First-principles data

[vdW-DF2] Ca3Pd4Sn2 in C2/m, (010) surface, 6.8 Å film (remark: doubtful: it includes the strain energy of another functional's geometry): surface energy = 0.71 J/m²
[r2SCAN+SOC] tetragonal AuBaGeZn2 in I4mm, point defect Ag_Au, 1 in every 5 substituted: ΔE_sub = 0.90 eV